Calculated properties

[HSE06] CrN (I4/mmm), at 5 GPa: magnetic moment = 0.00 μB per atom
[SevenNet-l3i5 (machine-learned potential)] MgZn3Se4 (P3m1): shear modulus (Hill average) = 18.18 GPa, Young's modulus (Hill average) = 48.84 GPa, elastic constant C11 = 76.54 GPa, elastic constant C12 = 41.62 GPa, elastic constant C13 = 33.88 GPa, elastic constant C33 = 97.32 GPa
[SevenNet-l3i5 (machine-learned potential)] SnBaO2S (No. 123), at p = 6 GPa: volume = 17.4 Å³ per atom
[PET-OMat-S (machine-learned potential)] VNb4C2N3 (No. 187): formation energy = -0.77 eV per atom
[HSE06@PBE] GeSi5N8 (I-4), +1% biaxial strain in the (110) plane: calculated smallest direct gap = 5.041 eV
[vdW-DF] cobalt nickel germanide (CoNiGe) (No. 156): calculated band gap = 0.00 eV
[PBE0@PBE] SrPbSn2O6 (I-42m): calculated band gap = 3.42 eV
[r2SCAN+D4] Ga3InTeSe3 (No. 156), uniaxially strained by +2% along [11-20]: energy relative to the unstrained cell = 2.520 meV/atom, uniaxial stress, positive in tension = 1.454 GPa